BaGeSb in P-6m2, on the lattice of BaGeAs by HSE03 => density of states within about 0.2 eV of the Fermi level 0.472 states/eV per atom
HfTaSi2 (hafnium tantalum silicide) in P4/mmm, tetragonal, in the HfTaAl2 lattice by DFT (LDA) => density of states within about 0.2 eV of the Fermi level 0.647 states/eV per atom
B19 VPt, +1.6% strain applied along the [010] axis by DFT-r2SCAN => density of states within about 0.2 eV of the Fermi level 0.974 states/eV per atom, mean Fermi velocity 3.208 10⁵ m/s, energy relative to the unstrained cell 5.028 meV/atom, uniaxial stress, positive in tension 7.135 GPa
intermetallic PtIr2 in P-3m1, trigonal by OFR2 => density of states within about 0.2 eV of the Fermi level 1.158 states/eV per atom, mean Fermi velocity 4.792 10⁵ m/s
intermetallic Nb5Hf in C2/m, monoclinic, -1% strain applied along the [100] axis by SOGGA11 => density of states within about 0.2 eV of the Fermi level 1.472 states/eV per atom
HfZrTi2As2 (hafnium zirconium titanium arsenide) in I4mm, tetragonal, 5 GPa by DFT-HSE06 => density of states within about 0.2 eV of the Fermi level 0.348 states/eV per atom
intermetallic Mo3Rh in P63/mmc, hexagonal, in the Ru3Rh lattice by DFT-r2SCAN => density of states within about 0.2 eV of the Fermi level 1.126 states/eV per atom
Hf3SSe4Te in P3m1, trigonal, +1% [11-20] uniaxial strain, lateral dimensions fixed by rVV10 => density of states within about 0.2 eV of the Fermi level 0.203 states/eV per atom, energy relative to the unstrained cell 0.781 meV/atom, uniaxial stress, positive in tension 1.033 GPa
intermetallic MoRh in Cmmm, orthorhombic, in the VRh lattice by DFT-PBEsol => density of states within about 0.2 eV of the Fermi level 0.829 states/eV per atom, mean Fermi velocity 3.728 10⁵ m/s, Drude plasma energy (mean over directions) 5.658 eV, resistivity times mean free path, ρλ (mean over directions) 7.646 10⁻¹⁶ Ω m²
RuCuZnSn in F-43m by OFR2 => density of states within about 0.2 eV of the Fermi level 0.515 states/eV per atom, mean Fermi velocity 5.937 10⁵ m/s
La2CuGeAl6 in P4mm, tetragonal by DFT-HSE06 => density of states within about 0.2 eV of the Fermi level 0.372 states/eV per atom
In3Te4 (indium telluride) in R-3m, rhombohedral, -1.5% strain applied along the [1-100] axis by rVV10 => density of states within about 0.2 eV of the Fermi level 0.270 states/eV per atom, energy relative to the unstrained cell 1.069 meV/atom, uniaxial stress, positive in tension -0.729 GPa